First-principles data

- monoclinic aluminum orthophosphate in P21, #4: r2SCAN+SOC valence spin splitting 0.00 meV, conduction spin splitting 0.00 meV
- trigonal Li2CeBr6 in P-31m, #162: r2SCAN+SOC valence spin splitting 0.00 meV, valence spin splitting coefficient α 0.00 eV Å, conduction spin splitting 0.00 meV, conduction spin splitting coefficient α 0.00 eV Å
- monoclinic YAgTe2 in P21/c, #14: r2SCAN+SOC valence spin splitting 0.00 meV, valence spin splitting coefficient α 0.00 eV Å, conduction spin splitting 0.00 meV, conduction spin splitting coefficient α 0.00 eV Å
- Cs2RbCo(CN)6 in P21/c: r2SCAN+SOC valence spin splitting 0.00 meV, valence spin splitting coefficient α 0.00 eV Å, conduction spin splitting 0.00 meV, conduction spin splitting coefficient α 0.00 eV Å